Computed values

Formula & Case & Functional & Remark & Result \\
\hline
m-hafnium dioxide & N(O) center, on the O site with 3 Hf neighbours at a mean 2.08 Å, net spin 1 μB at charge +2 and 0 μB at charge +1, in a metastable form at charge +1 & DD-r²SCAN & it has rearranged away from the named sites; one charge is never the lowest (negative U); such values missed their lab check & emission width at 0 K (electron capture at charge +2) 0.46 eV \\
mono-H-terminated Si(111), one H per top-layer Si & etch step (*Si)3SiF + HF(g) + HF(g) → (*Si)2SiF2 + *SiH + HF(g) (HF breaking the Si-Si back bond, with a second HF as the proton's relay), 1.15 nm² cell & ωB97M-V//r²SCAN+rVV10 & r2SCAN+rVV10 missed its lab check on barriers & activation barrier (from the adsorbed state) 2.12 eV; transition-state energy (relative to the separated reactants) 1.44 eV; reverse barrier (from the adsorbed products) 2.33 eV \\